Computed values

orthorhombic Ba3Au3In6Si2Ge (#42)
functional: PBEsol
density of states within about 0.4 eV of the Fermi level: 0.363 states/eV per atom
energy of mixing from BaAuIn2Ge and BaAuIn2Si in the I4mm structure: 0.138 meV/atom

monoclinic ZrV2SnSe8 (#5)
functional: vdW-DF-cx
density of states within about 0.4 eV of the Fermi level: 0.542 states/eV per atom
spin polarisation near the Fermi level: 59.64 %
largest spin moment on one atom: 1.229 μB

PdAl (P213), Mg substituting for Pd, 6.25% Mg
functional: HSE06
density of states within about 0.4 eV of the Fermi level: 0.141 states/eV per atom

Nb3In (Pm-3n), W substituting for Nb, 1 in 24
functional: r2SCAN+SOC
density of states within about 0.4 eV of the Fermi level: 1.220 states/eV per atom

orthorhombic Zr3B4 (#71), neutral interstitial C (C_i), 35-atom cell
functional: HSE06
density of states within about 0.4 eV of the Fermi level: 0.248 states/eV per atom

triclinic Ag4Al7 (#1), substitutional Li on the Ag site (Li_Ag) (site 2 of 4), 1 in 12
functional: r²SCAN
density of states within about 0.4 eV of the Fermi level: 0.292 states/eV per atom

Ni2In-type MnCoGe, substitutional Si on the Ge site (Si_Ge), 1 in 12
functional: HSE06
density of states within about 0.4 eV of the Fermi level: 0.274 states/eV per atom
spin polarisation near the Fermi level: -21.85 %
net spin moment of the cell: 55.62 μB
largest spin moment on one atom: 3.906 μB

rhombohedral SrCa3Rh (#166), substitutional Cd on the Ca site (Cd_Ca), 1 in 21
functional: PBEsol
density of states within about 0.4 eV of the Fermi level: 0.752 states/eV per atom

tetragonal Ti2In (#139), substitutional Zr on the Ti site (Zr_Ti), 1 in 18
functional: PBEsol
density of states within about 0.4 eV of the Fermi level: 1.006 states/eV per atom

Ba3Fe2SnO9 (P4/mmm)
functional: SCAN
density of states within about 0.4 eV of the Fermi level: 0.140 states/eV per atom
spin polarisation near the Fermi level: 35.30 %
largest spin moment on one atom: 3.471 μB

monoclinic Y6C2PS3 (#12), substitutional N on the C site (N_C), 1 in 6
functional: TASK
density of states within about 0.4 eV of the Fermi level: 0.188 states/eV per atom

tetragonal La2CuGa4Al3 (#115), neutral La vacancy defect (Vac_La), 30-atom cell
functional: N12
remark: doubtful: the average over energy may be far from the value at the Fermi level itself, and can even change the other way
density of states within about 0.4 eV of the Fermi level: 0.357 states/eV per atom